DFT results

CaPbZrNbO6 (P4mm), under an applied pressure of 5 GPa | PBEsol | density of states within about 0.2 eV of the Fermi energy: 0.355 states/eV per atom
VNbCN (P3m1), +3% (11-20) biaxial strain | PW91 | density of states within about 0.2 eV of the Fermi energy: 0.534 states/eV per atom | average vF: 3.235 10⁵ m/s
Si2CGe (P-4m2) | r²SCAN | density of states within about 0.2 eV of the Fermi energy: 0.109 states/eV per atom
In4N3Sb (Pmm2), on the lattice of In4N3As | r²SCAN (remark: doubtful) | density of states within about 0.2 eV of the Fermi energy: 0.127 states/eV per atom
HfNb4C2N3 (R3m), under an applied pressure of 8 GPa | WC | density of states within about 0.2 eV of the Fermi energy: 0.318 states/eV per atom
CuAlO2 (I4mm), under an applied pressure of 8 GPa | r²SCAN+rVV10 | density of states within about 0.2 eV of the Fermi energy: 0.284 states/eV per atom | average vF: 3.125 10⁵ m/s
Ba2TiNbO6 (P4/mmm) | PBEsol | density of states within about 0.2 eV of the Fermi energy: 0.198 states/eV per atom
Ca2TiMnO6 (P4/mmm) | PBEsol (remark: not the ground state; doubtful) | density of states within about 0.2 eV of the Fermi energy: 0.069 states/eV per atom | electron spin polarization in an energy window around EF: 92.32 %
TaNb3Si3Ge (Pm), uniaxial [001] strain of +1.2% | PBEsol | density of states within about 0.2 eV of the Fermi energy: 0.477 states/eV per atom | strain energy per atom: 1.163 meV atom⁻¹ | uniaxial stress (+ tensile, − compressive): 1.692 GPa
NiAs-type MoN (P6_3/mmc) | PBEsol | density of states within about 0.2 eV of the Fermi energy: 0.481 states/eV per atom | average vF: 6.802 10⁵ m/s
hexagonal diamond Sn (P63/mmc) | PBEsol (remark: doubtful) | density of states within about 0.2 eV of the Fermi energy: 0.054 states/eV per atom
Pb2CGe (P3m1) | PBEsol | density of states within about 0.2 eV of the Fermi energy: 0.413 states/eV per atom